Calculated properties

Formula; Space group; System; Theory; Remark; Net spin on the atom (in its Voronoi cell) [electrons]
4H-SiC; -; Pt interstitial, 4H polytype, charge +1, spin 1/2, about C1 symmetry, nucleus: C with 4 Si at 1.84 to 2.04 Å and 1 Pt at 2.18 Å, 3.38 Å from the atom with the most spin; r2SCAN on HSE06 geometries; -; 0.050
Si; -; Au-Sn pair (Au_Si–Sn_Si), charge +1, spin 1, about C3v symmetry, nucleus: Si with 4 Si at 2.34 to 2.36 Å, 3.91 Å from the atom with the most spin, mean of 6 alike; DD-PBE0 on HSE06 geometries; the ground state is unsure; 0.036
polar orthorhombic HfO2; No. 29; Si-vacancy pair (Si_Hf–V_O), charge +1, spin 1/2, on the O site with 4 Hf at a mean 2.18 Å, about C1 symmetry, nucleus: Hf with 7 O at 2.06 to 2.24 Å, 3.77 Å from the atom with the most spin; DD-PBE0 on HSE06 geometries; the electron may be partly the host's own; 0.005